First-principles data

r²SCAN run on KCmMo2O8 (space group I-4) finished: hole mass (in the ab plane) = 13 m_e
r²SCAN run on VWMo₂ (space group P4/mmm) finished: nearest neighbours (V–Mo) = 2.68 Å, nearest neighbours (W–Mo) = 2.71 Å
r²SCAN run on PtNb₄S₈ (space group P6₃/mmc) finished: elastic constant (C11) = 205 GPa, elastic constant (C12) = 67.2 GPa, elastic constant (C13) = 39.2 GPa, elastic constant (C33) = 146 GPa, elastic constant (C44) = 26.8 GPa
r²SCAN run on Na₅Gd₄Si₄O₁₆F (space group I4̄) finished: mean spins with what they induce (Gd) = 7 μB
r²SCAN run on FeCrN2 (space group I-42d) finished: bulk modulus = 193 GPa
r²SCAN+rVV10 run on Na₃AmBr₆ (space group R3) finished: sizes of spin moments (with spin-orbit coupling, Am) = 5.67 μB, net spin moment (with spin-orbit coupling) = 5.85 μB per formula unit
r²SCAN run on Ti₂Ni₃Ir₃ (space group Pmmm) finished: field gradient Vzz (Ti) = 1.46 ×10²¹ V/m², field gradient's asymmetry (Ti) = 0.79, quadrupole coupling size (Ti) = 8.74 MHz, highest NQR line (Ti) = 1.75 MHz
r²SCAN run on Hf2CoAs (space group P21/m) finished: field gradient Vzz (Co) = -3.97 ×10²¹ V/m², field gradient's asymmetry (Co) = 0.54, quadrupole coupling size (Co) = 40.3 MHz, highest NQR line (Co) = 8.38 MHz, field gradient Vzz (As) = 1.32 ×10²¹ V/m², field gradient's asymmetry (As) = 0.38
r²SCAN run on CaLu₂O₄ (space group Pnma) finished: r2SCAN gap without the coupling = 4.04 eV
r²SCAN run on HfCo₂Pd (space group P4/mmm) finished: interband ε2 (3 eV) = 23, interband ε2 (5 eV) = 7.3
r²SCAN run on Ca3Ir4Sn4 (space group I-43m) finished: volume = 23.3 Å³/atom
r²SCAN run on tetragonal NH₆PO₄ finished: electron density of states mass = 0.52 m_e, effective density of conduction states at 300 K = 9.4e+18 per cm³, distance to the next conduction band = 3.20 eV, hole mass = 12 m_e, hole density of states mass = 19 m_e, effective density of valence states at 300 K = 2.1e+21 per cm³
r²SCAN+rVV10 run on KNaCeBr₆ (space group P4₂nm) finished: volume = 36.2 Å³/atom
r²SCAN+rVV10 run on C₁₀H₈N₆ (space group P2₁) finished: hole mass (along a) = 2.5 m_e
r²SCAN run on K₃ScIn₂O₆ (space group C2/m) finished: field gradient Vzz (Sc) = 2.67 ×10²¹ V/m², field gradient's asymmetry (Sc) = 0.01, quadrupole coupling size (Sc) = 14.2 MHz, highest NQR line (Sc) = 3.04 MHz, field gradient Vzz (In) = 5.82 ×10²¹ V/m², field gradient's asymmetry (In) = 0.01
r²SCAN run on Sr₄Mg₃Ga₂ (space group C2/m) finished: volume = 32.8 Å³/atom